First-principles data

SG4 run on CaRh2Ge2 in P4/nmm, neutral Rh vacancy (5-fold site), 30-atom cell, from the pure elements (remark: doubtful: it includes the strain energy of another functional's geometry) finished: formation energy = 1.4 eV
PET-OMat-S (machine-learned potential) run on Hf2 Mo1 N6 Zr3 in P31m, neutral vacancy on the hafnium sublattice (VHf), 36-atom supercell, elemental reference states finished: formation energy = 4.0 eV
HSE06 hybrid DFT run on ScInN2 in C2/c, neutral Sc-on-In antisite, 32-atom cell, from the pure elements (remark: doubtful: it includes the strain energy of another functional's geometry) finished: formation energy = -4.7 eV
r²SCAN+rVV10 run on Cs2 H6 Mn1 Na1 in P-3m1, neutral native cesium interstitial (Cs_{i}), 60-atom supercell, elemental reference states finished: formation energy = 1.6 eV